Simulation summary

PBEsol predicts that a free-standing [100] nanowire (d = 1.48 nm) of platinum (space group No. 225) (45 atoms per period) has a density of states at the Fermi level of 2.46 states/(eV atom).
HSE06 ΔSCF on r2SCAN+rVV10 geometries gives a Si atom (in SiH2; bonded to 2 H, and to O and Si of the surface) of reacted SiH2 (turned into H3OSi (with OH from the slab, on Si)) on OH-terminated α-cristobalite SiO$_2$(101) bearing 4.9 single Si–OH groups per square nanometer (coverage 0.61 × 10¹⁴ cm⁻²) (remark: not checked against measurements; other products may be lower) a Si 2p3/2 binding energy shift relative to Si bonded to 2 H in gas-phase SiH$_2$ of -1.46 eV.